Compound & Symmetry & Functional & Remark & Result & measured \\
\hline
AuCuPt$_{2}$ & R$\bar{3}$m, #166 & r²SCAN & - & 5d-projected electron count per Pt site in the occupied bands 9.1; occupied Pt 5d band centre relative to E$_{F}$ -3.09 eV; 3d-projected electron count per Cu site in the occupied bands 9.8; occupied Cu 3d band centre relative to E$_{F}$ -2.22 eV; 5d-projected electron count per Au site in the occupied bands 9.7; occupied Au 5d band centre relative to E$_{F}$ -4.29 eV & - \\
AgBiOS & Pcca, #54 & r²SCAN & - & avg. Bader charge (Ag) 0.32 e; avg. Bader charge (Bi) 1.83 e; avg. Bader charge (O) -1.24 e; avg. Bader charge (S) -0.91 e & - \\
6H-perovskite Ba$_{3}$NaO$_{9}$Ru$_{2}$ & - & r²SCAN & - & plasma energy ħω_p 0.44 eV; rms Fermi velocity ⟨v_F²⟩^(1/2) 0.70 ×10⁵ m/s; product of resistivity and mean free path 192 ×10⁻¹⁶ Ω m²; ω$_{p}$,min 0.04 eV; maximum Drude plasma frequency 0.54 eV; product of resistivity and electron mean free path along the most favourable axis 129 ×10⁻¹⁶ Ω m² & - \\
Bi$_{5}$In$_{4}$ & C2/m, #12 & r2SCAN+rVV10 & - & spectral width of the indefinite-permittivity range 0.00 eV; mean imaginary dielectric constant ε₂ due to interband transitions at wavelengths of 800 to 2500 nm 83 & - \\
CoGa$_{2}$IO$_{8}$ & Cmmm, #65 & r2SCAN shifted to the HSE06 gap & - & calculated E$_{onset}$ − E$_{g}$ 0.52 eV; optical absorption edge at 10 μm⁻¹ (direct transitions only) 3.89 eV; optical absorption coefficient for vertical transitions at a wavelength of 589 nm 0.00 per μm; ideal solar cell efficiency η (thickness L = 0.5 μm, direct absorption) 6.9 % & - \\
Cu$_{3}$GaZn & Cmcm, #63 & r²SCAN & - & optical reflectivity R at 450 nm 53 %; optical reflectivity R at 550 nm 65 %; optical reflectivity R at 633 nm 80 %; optical reflectivity R at 650 nm 81 % & - \\
CePtSn & Pnma, #62 & r²SCAN & metallic, and in good metals electrons carry most of the heat & B/G ratio 2.56; v$_{l}$ 3.76 km s⁻¹; speed of sound (transverse waves) 1.91 km s⁻¹; Debye-averaged speed of sound 2.14 km s⁻¹; T$_{D}$ 223 K; lower limit of lattice thermal conductivity 0.52 W/m·K & - \\
beta-ErH2 & Fm-3m & r²SCAN & metallic, and in good metals electrons carry most of the heat & B/G ratio 1.48; v$_{l}$ 4.57 km s⁻¹; speed of sound (transverse waves) 2.73 km s⁻¹; Debye-averaged speed of sound 3.02 km s⁻¹; T$_{D}$ 403 K; lower limit of lattice thermal conductivity 1.1 W/m·K & Debye temperature 381 K \\
Hf$_{3}$In & Pm$\bar{3}$m, #221 & r²SCAN & - & Bader volume averaged over Hf sites 19.9 Å³; Bader volume averaged over In sites 26.1 Å³ & - \\
BrClInTl & R3m, #160 & r²SCAN & - & r2SCAN-calculated gap in the absence of spin-orbit effects 1.84 eV & - \\
BaFeO$_{5}$Sr$_{2}$ & Immm, #71 & r2SCAN+U & - & enthalpy of formation -2.56 eV per atom & - \\
As$_{4}$Ca$_{2}$HfTi & P2/m, #10 & r²SCAN & - & enthalpy of formation -1.26 eV per atom & - \\
In$_{4}$La$_{2}$Sc$_{3}$ & P2$_{1}$/c, #14 & r²SCAN & - & magnetic moment per atom 0.00 μ_B/atom & - \\
CuSr$_{2}$Zn$_{7}$ & P$\bar{4}$m2, #115 & r²SCAN & - & ρλ along the worst axis 18.7 ×10⁻¹⁶ Ω m² & - \\
Ta3AsTe3 & P63/m & r²SCAN & - & N(E$_{F}$) 0.24 per eV per atom & - \\
Cu$_{3}$F$_{12}$Fr$_{2}$Sn & R$\bar{3}$m, #166 & r2SCAN+U & - & V/N 16.7 Å^3/atom & - \\